DFT (r2SCAN) gives Li2ZnH4 in Fd-3m a heat of formation of -0.3 eV atom⁻¹.
HSE06 momentum matrix elements and transition energies gives Ba in Al12Ga24N36 a radiative electron capture coefficient of 0.176 10⁻¹³ cm³/s.
DFT (r2SCAN) predicts that MnDySi (101) in Pnma, orthorhombic has an E$_{surf}$ of 1.3 J/m2.
DFT (r2SCAN) gives ThPS (001) in P4/nmm, tetragonal an E$_{surf}$ of 0.5 J/m2.
DFT (r2SCAN) gives L12 Fe3Ga in Pm-3m a density of 8.16 g cm⁻³, an energy above the lowest-energy combination of other phases of -30 meV per atom, a cohesive energy of 4.33 eV atom⁻¹ and a D(E$_{F}$) of 0.39 per eV per atom.
PET-MAD corrected by r2SCAN, by classical dynamics gives Ra3Ac4O9 in R3 (element: O, temperature: 1200, vacancies: 2) (remark: an upper limit) a log₁₀ D$_{tr}$ of O (or upper bound) at 1200 K for a vacancy fraction of 2% on its sublattice (classical MD, DFT-corrected potential) of -6.07 cm²/s and a logarithm of the oxygen ion conductivity (or its upper limit) at 1200 K with 2% vacancies on the oxygen sublattice of -0.76 log₁₀ of S/cm.
DFT (r2SCAN) gives Ta$_{4}$ZrB$_{10}$ in Cmmm, orthorhombic a cell volume per atom of 9 Å³/atom.
DFT (r2SCAN) gives UWO6 in R-3 a net spin moment of 0.0 μB per atom.
r2SCAN+rVV10, against HSE06's band edges gives interstitial H in ReTeSe in P-1 a donor ionisation energy (E$_{C}$ − E$_{D}$) of 0.13 eV, a H$_{i}$ acceptor level above the VBM of 1.07 eV and a depth ΔE of the deepest defect level from the closer of E$_{c}$ and E$_{v}$ of 0.13 eV.
RPBE gives LaBa$_{2}$Li$_{2}$P$_{2}$ (0001) in R$\bar{3}$m, rhombohedral a RPBE molecular adsorption energy of N$_{2}$ of -0.63 eV.
r2SCAN predicts that MoTe$_{2}$:Nb (N_Nb = 10^20 cm⁻³, T$_{growth}$ = 800 °C, anion share = 0.3) has a log10 hole carrier concentration (cm-3) of 20.00, an E$_{A}$ − E$_{V}$ of 0.0649 eV and a solute supersaturation Δμ of -0.470 eV.
HSE06+D3 predicts that chalcopyrite ZnSiAs$_{2}$ in I$\bar{4}$2d, tetragonal has a net spin moment of 0.0 μB per atom.
RPBE gives AgLi$_{2}$Na (001) in P4/mmm, tetragonal a dissociative adsorption barrier of gas-phase NH$_{3}$ (RPBE) of 0.83 eV, a DFT-RPBE NH$_{3}$ dissociation barrier relative to the adsorbed molecule of 1.32 eV, a RPBE transition-state energy for NH$_{3}$ dissociation of 0.83 eV, a RPBE molecular adsorption energy of NH$_{3}$ of -0.50 eV and a RPBE energy of NH$_{3}$ fragments coadsorbed on neighboring sites of -0.60 eV.
vdW-DF-cx predicts that Sr$_{3}$O$_{5}$H$_{4}$ in R$\bar{3}$m, rhombohedral has a calculated electronic band gap of 3.5 eV.
HSE06+D3 predicts that TaICl in F-43m has a calculated minimum direct energy gap of 2.17 eV, a density of 8.23 g cm⁻³ and an energy above the lowest-energy combination of other phases of 220 meV per atom.
DFT (r2SCAN) gives 1H-AlCaSi in P$\bar{6}$m2, hexagonal a cell volume per atom of 22 Å³/atom.